Computed values

We ran mBEEF on intermetallic MnCo2PtNi4 (P4/mmm, no. 123) and found that its theoretical band gap is 0.00 eV.

We ran r2SCAN meta-GGA on B19 MoRh (Pmma) and found that its density of states within about 0.2 eV of the Fermi level is 0.772 states/eV per atom and its mean Fermi velocity is 5.235 10⁵ m/s.

When CaB2S4 (Cccm, no. 66) is calculated with LAK, the volume is 18.3 Å³ per atom.

When intermetallic Hf3Ga2 (P4/mbm, no. 127) is calculated with DFT (PBEsol), the density of states within about 0.2 eV of the Fermi level is 1.030 states/eV per atom.